Computed values

PET-OMat-S+D3(BJ) (machine-learned potential) gives FeTeCl₇ [#1] a formation enthalpy of -0.98 eV/atom.
GGA-PBEsol predicts that Cu₂CdPbSeS₃ [#1] has a formation enthalpy of -0.32 eV/atom.